{"formula": "rhombohedral TaTi2N3", "sg": "No. 155", "xc": "PBEsol", "volume per atom [Å^3/atom]": 9.9}
{"formula": "orthorhombic CdPtAgAu5", "sg": "No. 71", "xc": "r2SCAN", "volume per atom [Å^3/atom]": 17.4}
{"formula": "InGaSTe", "sg": "P-3m1", "xc": "LDA", "volume per atom [Å^3/atom]": 26.6}
{"formula": "rhombohedral Pb2STe", "sg": "No. 166", "xc": "PET-OMAD-S (machine-learned potential)", "volume per atom [Å^3/atom]": 29.4}